{"formula": "BiMnGaO5", "sg": "Pbam", "case": "(001) surface, ending in half a plane of Bi2O2 over MnO2, from the bulk band edges", "xc": "r2SCAN+U", "electron affinity (EA) [eV]": 3.52}
{"formula": "AgMg2InS4", "sg": "I-42m", "case": "Al incorporated on the Mg sublattice", "xc": "DD-RSH-CAM", "remark": "further charges may be stable", "transition level ε(+1/0) measured from the VBM [eV]": 3.55, "transition level ε(+1/0) measured down from the CBM [eV]": 0.06}